DFT results

| formula | symmetry | system | functional | result |
|---|---|---|---|---|
| monoclinic C3Nb3TaV2 | No. 8 | - | DFT (PBE) | average DOS within approximately ±0.2 eV of the Fermi level 0.402 states/eV per atom |
| orthorhombic GeMoSi3V | No. 38 | - | WC | average DOS within approximately ±0.2 eV of the Fermi level 0.363 states/eV per atom |
| hexagonal AgAl | No. 187 | (0001) biaxial strain, ε = +1% | TPSS | average DOS within approximately ±0.2 eV of the Fermi level 0.247 states/eV per atom; avg. Fermi velocity vF 10.00 10⁵ m/s; E_strained − E_unstrained 1.910 meV/atom; mean in-plane stress (negative in compression) 1.658 GPa |
| cubic perovskite BaFeO3 | - | - | DFT (PBEsol) | average DOS within approximately ±0.2 eV of the Fermi level 0.231 states/eV per atom; spin polarization P close to the Fermi level -22.74 %; maximum site-projected spin moment 2.798 Bohr magnetons |